First-principles data

We ran r2SCAN on CaCu2Se2 in P-3m1 and found that its formation energy is -0.97 eV/atom.
We ran LDA on Hg4S2SeTe in C2/m (remark: doubtful: it includes the strain energy of another functional's geometry) and found that its formation energy is -0.08 eV/atom.
When tetragonal Sn₂AgHf in P4/mmm is calculated with r2SCAN, the formation energy is -0.06 eV/atom.
We ran PBEsol on orthorhombic BiFr₂P₂ in Fmmm and found that its formation energy is -0.27 eV/atom.
When rhombohedral AuYS₂ in R3̄m is calculated with MACE-MPA-0 (machine-learned potential), the formation energy is -1.31 eV/atom.
When orthorhombic ordered Ga₀.₈Al₀.₂P in Imm2 is calculated with r²SCAN+D4 (remark: doubtful: it includes the strain energy of another functional's geometry), the formation energy is -0.56 eV/atom.
When TiTaInC in P-6m2 is calculated with HSE06, the formation energy is -0.71 eV/atom.
When orthorhombic ScLuSe₂BrCl in Pmm2 is calculated with rVV10, the formation energy is -1.93 eV/atom.
When rhombohedral CdK₂Cs₂P₂ in R3̄m is calculated with PBEsol+D3(BJ) (remark: doubtful: it includes the strain energy of another functional's geometry), the formation energy is -0.32 eV/atom.
We ran mBEEF on YPtP in P-6m2 and found that its formation energy is -1.49 eV/atom.
We ran MACE-MPA-0 (machine-learned potential) on triclinic VCsTeSe₂ in P1̄ and found that its formation energy is -0.76 eV/atom.
We ran PBEsol on ZnTl2Se4 in I-4 and found that its formation energy is -0.30 eV/atom.
When hexagonal Ag₃Cu₂Mg₃ in P6̄2m is calculated with OFR2 (remark: doubtful: it includes the strain energy of another functional's geometry), the formation energy is -0.07 eV/atom.
We ran r²SCAN+rVV10 on trigonal CrW₂Se₄Te₂ in P3m1 (remark: not the ground state; doubtful) and found that its formation energy is -0.39 eV/atom.
When Cs2RbBi3Te2SSe3 in P1 is calculated with PBEsol, the formation energy is -0.71 eV/atom.
When triclinic TiCu₂BaO₃Se in P1 is calculated with rev-vdW-DF2 (remark: doubtful: it includes the strain energy of another functional's geometry), the formation energy is -1.87 eV/atom.
When rhombohedral Bi₂RuFeLa₆ in R3m is calculated with PET-OMat-S (machine-learned potential), the formation energy is -0.47 eV/atom.
When SrRuIrSi2 in I-4m2 is calculated with PET-OMat-S (machine-learned potential), the formation energy is -0.79 eV/atom.
When ZnGa2Se4 in P-42m is calculated with HSE06, the formation energy is -0.77 eV/atom.
Measurements on AlAs (zincblende, F-43m) find a formation enthalpy of -116.3 kJ/mol (300 K). We ran PBEsol on cubic AlAs in Pa3̄ and found that its formation energy is -0.32 eV/atom.
When CdIn2GeSbAs3 in Cm is calculated with LDA, the formation energy is -0.09 eV/atom.
In the lab, PbMoO4 (I41/a) shows a formation enthalpy of -1051.9 kJ/mol (wulfenite, 298.15 K). When wulfenite (PbMoO4) in I41/a is calculated with LAK (remark: doubtful: it includes the strain energy of another functional's geometry), the formation energy is -2.19 eV/atom.
When Sr3AlO4F in I4/mcm is calculated with HSE06 (remark: doubtful: it includes the strain energy of another functional's geometry), the formation energy is -3.15 eV/atom.
We ran r²SCAN+rVV10 on Y2Cu6B in Fm-3m and found that its formation energy is 0.04 eV/atom.